Calculated properties

We ran PBEsol+DMFT at 600 K with a fixed double counting, paramagnetic on Zr2Nb2C3 [C2/m] and found that its paramagnet's gap by DMFT is 0.0 eV, its mass enhancement by DMFT is 1.05, its electronic heat capacity coefficient γ by DMFT, per formula unit is 5.6 mJ/(mol K²), its largest instantaneous local moment along one axis by DMFT is 1.67 μB and its paramagnet's largest lasting local moment along one axis by DMFT is 0.08 μB.

We ran PBEsol+DMFT at 600 K with a fixed double counting, paramagnetic on rhombohedral Ba3Pd7C2 [No. 166] and found that its paramagnet's gap by DMFT is 0.0 eV, its mass enhancement by DMFT is 1.01, its electronic heat capacity coefficient γ by DMFT, per formula unit is 3.6 mJ/(mol K²), its largest instantaneous local moment along one axis by DMFT is 0.71 μB and its paramagnet's largest lasting local moment along one axis by DMFT is 0.00 μB.

We ran PBEsol+DMFT at 600 K with a fixed double counting, paramagnetic on cubic Mn3SnC [No. 221] and found that its paramagnet's gap by DMFT is 0.0 eV, its largest instantaneous local moment along one axis by DMFT is 3.09 μB and its paramagnet's largest lasting local moment along one axis by DMFT is 2.70 μB.

We ran r2SCAN+DMFT at 600 K with a fixed double counting, paramagnetic on GdFeAl4 [P21/m] (double counting: fixed, bands: r2scan, kelvin: 600) and found that its paramagnet's gap by DMFT is 0.0 eV, its mass enhancement by DMFT is 1.37, its electronic heat capacity coefficient γ by DMFT, per formula unit is 11.7 mJ/(mol K²), its lasting local moment by DMFT is 0.46 μB and its instantaneous local moment by DMFT is 1.716 μB.

When tetragonal Mn2CoGe [No. 119] is calculated with PBEsol+DMFT at 600 K with a fixed double counting, paramagnetic, the paramagnet's gap by DMFT is 0.0 eV, the largest instantaneous local moment along one axis by DMFT is 3.21 μB and the paramagnet's largest lasting local moment along one axis by DMFT is 2.90 μB.

We ran r2SCAN+DMFT at 600 K, paramagnetic on Li3Ca2Ni3N3 [P2/m] (double counting: following, bands: r2scan, kelvin: 600) and found that its paramagnet's gap by DMFT is 0.0 eV.

We ran r2SCAN+DMFT at 600 K with a fixed double counting, paramagnetic on monoclinic La2CoSi [No. 11] (double counting: fixed, bands: r2scan, kelvin: 600) and found that its paramagnet's gap by DMFT is 0.0 eV, its mass enhancement by DMFT is 1.11, its electronic heat capacity coefficient γ by DMFT, per formula unit is 11.1 mJ/(mol K²), its paramagnet's largest lasting local moment along one axis by DMFT is 0.15 μB and its largest instantaneous local moment along one axis by DMFT is 1.40 μB.

We ran PBEsol+DMFT at 600 K with a fixed double counting, paramagnetic on tetragonal Hf4TiC5 [No. 87] and found that its paramagnet's gap by DMFT is 0.0 eV, its mass enhancement by DMFT is 1.01, its electronic heat capacity coefficient γ by DMFT, per formula unit is 3.2 mJ/(mol K²), its largest instantaneous local moment along one axis by DMFT is 1.48 μB and its paramagnet's largest lasting local moment along one axis by DMFT is 0.00 μB.

When Sc3Co2Ge3 [Cmcm] is calculated with PBEsol+DMFT at 600 K with a fixed double counting, paramagnetic, the paramagnet's gap by DMFT is 0.0 eV, the mass enhancement by DMFT is 1.30, the electronic heat capacity coefficient γ by DMFT, per formula unit is 15.3 mJ/(mol K²), the largest instantaneous local moment along one axis by DMFT is 1.42 μB and the paramagnet's largest lasting local moment along one axis by DMFT is 0.20 μB.

We ran PBEsol+DMFT at 600 K with a fixed double counting, paramagnetic on D8₈ Mn5Si3 and found that its paramagnet's gap by DMFT is 0.0 eV, its largest instantaneous local moment along one axis by DMFT is 3.04 μB and its paramagnet's largest lasting local moment along one axis by DMFT is 2.63 μB. Experiment gives it a band gap of 0 eV (metallic, no gap).

When orthorhombic HfVW [No. 74] is calculated with PBEsol+DMFT at 600 K with a fixed double counting, paramagnetic, the paramagnet's gap by DMFT is 0.0 eV, the mass enhancement by DMFT is 1.14, the electronic heat capacity coefficient γ by DMFT, per formula unit is 11.9 mJ/(mol K²), the largest instantaneous local moment along one axis by DMFT is 1.86 μB and the paramagnet's largest lasting local moment along one axis by DMFT is 0.27 μB.

When Ruddlesden–Popper Sr3Ru2O7 [No. 139] (double counting: following, bands: r2scan, kelvin: 600) is calculated with r2SCAN+DMFT at 600 K, paramagnetic, the paramagnet's gap by DMFT is 0.0 eV, the paramagnet's largest lasting local moment along one axis by DMFT is 1.16 μB and the largest instantaneous local moment along one axis by DMFT is 1.81 μB.